With DFT (r2SCAN), we obtain for hexagonal YN (P63/mmc, hexagonal) a density of 4.98 g/cm³ and a cohesive energy of 6.31 eV/atom. Experiment gives YN (Fm-3m) a density of 5.887 g/cm³ (X-ray) and a cohesive energy of 1197 kJ/mol, or 6.203 eV per atom (heats of formation).
Calculations on the cubic Ir8Rh8Sc6Ge7(110) surface (Fm-3m, cubic) with DFT (r2SCAN) yield a surface energy of 1.76 J/m².
With HSEsol, we obtain for orthorhombic SnCdAg2Te2Se2 (Fmm2, orthorhombic) a volume of 29.8 Å³ per atom.
With DFT (r2SCAN), we obtain for rhombohedral ScYF6 (R-3m, rhombohedral) a volume of 12.0 Å³ per atom.